Simulation summary

Calculations on a vacancy-containing (10-12) grain boundary in ruthenium (expanded site and compressed site both vacant) with LDA (CP2K, on a learned potential's structure, grid ry: 600, mesh ang: 28, transmission mesh ang: 130) yield a RA of 0.536 fΩ m². Calculations on the Ru (11-21) grain boundary with C at interstitial site 2 with r2SCAN (our DFT code, on a learned potential's structure, transmission mesh ang: 130) yield a RA of 0.647 fΩ m². Calculations on a Σ9(221) CSL boundary in molybdenum in its second atomic arrangement with LDA (CP2K, unrelaxed, basis: double-ζ polarised, grid ry: 600, mesh ang: 28, transmission mesh ang: 130) yield a RA of 0.953 fΩ m². With LDA (CP2K, on a learned potential's structure), we obtain for the Ru (10-12) grain boundary with O at interstitial site 1 a RA of 0.721 fΩ m².